{"formula": "NiPtSi₂", "sg": "Pmn2₁", "case": "(1 0 0) slab, slab thickness = 5.2 Å", "xc": "GGA-PBE", "surface energy σ [J m⁻²]": 1.5}
{"formula": "O₂Rh", "sg": "P4₂/mnm", "case": "(1 0 0) slab, slab thickness = 6.7 Å", "xc": "GGA-PBE", "remark": "doubtful: it includes the strain energy of another functional's geometry", "surface energy σ [J m⁻²]": 1.4}
{"formula": "ordered Ga₀.₂₅Al₀.₇₅As₀.₂₅Sb₀.₇₅", "sg": "R3m", "case": "(11-20) slab, slab thickness = 8.6 Å", "xc": "PET-OMat-S (machine-learned potential)", "surface energy σ [J m⁻²]": 0.5}
{"formula": "α-quartz GeO₂", "sg": "P3₂21", "case": "(0001) slab, slab thickness = 5.8 Å", "xc": "GGA-PBE", "surface energy σ [J m⁻²]": 1.5}
{"formula": "AlAs₃Ga₂", "sg": "Imm2", "case": "(0 1 0) slab, slab thickness = 12.1 Å", "xc": "r²SCAN", "surface energy σ [J m⁻²]": 0.7}
{"formula": "BrCs₃I₂", "sg": "Cmmm", "case": "(1 0 0) slab, slab thickness = 6.3 Å", "xc": "GGA-PBEsol", "surface energy σ [J m⁻²]": 0.1}
{"formula": "C₅Mo₆", "sg": "C2/m", "case": "(1 1 0) slab, slab thickness = 4.4 Å", "xc": "r²SCAN+SOC", "remark": "doubtful: it includes the strain energy of another functional's geometry", "surface energy σ [J m⁻²]": 2.3}
{"formula": "CoNiPt", "sg": "P3m1", "case": "(11-20) slab, slab thickness = 5.2 Å", "xc": "EAM (force field)", "surface energy σ [J m⁻²]": 2.5}
{"formula": "C₂SiTi", "sg": "P6₃mc", "case": "(10-10) slab, slab thickness = 14.0 Å", "xc": "DFT-LDA", "remark": "doubtful: it includes the strain energy of another functional's geometry", "surface energy σ [J m⁻²]": 2.3}
{"formula": "HfO₄W", "sg": "Cmmm", "case": "(0 1 0) slab, slab thickness = 14.0 Å", "xc": "r²SCAN", "remark": "doubtful: it includes the strain energy of another functional's geometry", "surface energy σ [J m⁻²]": 0.9}
{"formula": "NiPt", "sg": "R-3m", "case": "(11-20) slab, slab thickness = 6.7 Å", "xc": "GGA-PBEsol", "remark": "doubtful: it includes the strain energy of another functional's geometry", "surface energy σ [J m⁻²]": 2.7}
{"formula": "N₃NbTi₂", "sg": "P-3m1", "case": "(10-10) slab, slab thickness = 10.4 Å", "xc": "GGA-PBEsol", "surface energy σ [J m⁻²]": 2.8}
{"formula": "Cu₂GeSe₃", "sg": "Cc", "case": "(0 1 0) slab, slab thickness = 11.9 Å", "xc": "r²SCAN+rVV10", "remark": "doubtful: it includes the strain energy of another functional's geometry", "surface energy σ [J m⁻²]": 0.6}
{"formula": "N₃TiZr₂", "sg": "I4/mmm", "case": "(1 1 0) slab, slab thickness = 4.5 Å", "xc": "PET-OMat-S (machine-learned potential)", "surface energy σ [J m⁻²]": 1.2}
{"formula": "AsBGaSb", "sg": "R3m", "case": "(11-20) slab, slab thickness = 7.7 Å", "xc": "PET-MAD-S 1.6 (machine-learned potential)", "surface energy σ [J m⁻²]": 0.8}
{"formula": "NaInSe2", "sg": "R-3m", "case": "(11-20) surface, 6.0 Å film", "xc": "GGA-PBEsol", "surface energy σ [J m⁻²]": 0.5}
{"formula": "orthorhombic CoP", "case": "(1 0 0) slab, slab thickness = 10.0 Å", "xc": "DFT-LDA", "remark": "doubtful: it includes the strain energy of another functional's geometry", "surface energy σ [J m⁻²]": 2.5}
{"formula": "Sc2AlN3", "sg": "Immm", "case": "(001) surface, 4.6 Å film", "xc": "GGA-PBEsol", "surface energy σ [J m⁻²]": 3.2}
{"formula": "BiKTl₂", "sg": "Fm-3m", "case": "(1 1 0) slab, slab thickness = 8.6 Å", "xc": "PBE+D3", "remark": "doubtful: it includes the strain energy of another functional's geometry", "surface energy σ [J m⁻²]": 0.4}
{"formula": "H₆Na₂Pt", "sg": "Fm-3m", "case": "(1 1 0) slab, slab thickness = 7.7 Å", "xc": "SevenNet-l3i5 (machine-learned potential)", "surface energy σ [J m⁻²]": 0.2}
{"formula": "FeNi₃", "sg": "Pmmn", "case": "(1 0 0) slab, slab thickness = 8.1 Å", "xc": "EAM (force field)", "surface energy σ [J m⁻²]": 1.6}
{"formula": "CaO₃Zr", "sg": "P3m1", "case": "(11-20) slab, slab thickness = 5.3 Å", "xc": "GGA-PBE", "surface energy σ [J m⁻²]": 1.1}
{"formula": "H₃ISr₂", "sg": "P-3m1", "case": "(11-20) slab, slab thickness = 10.6 Å", "xc": "r²SCAN", "remark": "doubtful: it includes the strain energy of another functional's geometry", "surface energy σ [J m⁻²]": 0.5}
{"formula": "AlN", "sg": "F-43m", "case": "(1 1 0) slab, slab thickness = 13.9 Å", "xc": "r²SCAN", "remark": "doubtful: it includes the strain energy of another functional's geometry", "surface energy σ [J m⁻²]": 2.5}